Simulation summary

The (100) surface of Sc2Si3 (Fdd2) (9.0 Å film) was studied in HSE06, where its electron work function equals 3.5 eV.
Within r²SCAN, Mo substituting for Al (site 3 of 3) in WAl5 (P6322) (1 in 30) is found to have a substitution energy E_sub of 0.7 eV.
Within r²SCAN, Ti5V3Al2N6 (P3m1) is found to have an E_form of -1.4 eV per atom.
a (100)-oriented TaNb4Si3 surface (I4/mcm) (d_slab = 10.0 Å) was studied in HSEsol, where its electron work function equals 4.4 eV.
Within r²SCAN, a (110)-oriented MgPd2Cu surface (Fm-3m) (d_slab = 4.3 Å) is found to have an electron work function of 4.3 eV.
The (101) surface of ScV2Ga4 (I4/mmm) (8.0 Å film) was studied in WC, where its electron work function equals 4.7 eV.
Within r²SCAN, a (11-20)-oriented MgSc4PdCu2 surface (R-3m) (d_slab = 4.7 Å) is found to have a surface energy σ of 1.2 J/m^2.
a (010)-oriented Mg2AgInS4 surface (Cm) (d_slab = 6.1 Å) was studied in HSE06, where its average nearest-neighbor distance equals 2.395 Å, its geometric slab thickness excluding atomic radii equals 4.584 Å and its closest atom–atom distance equals 2.321 Å.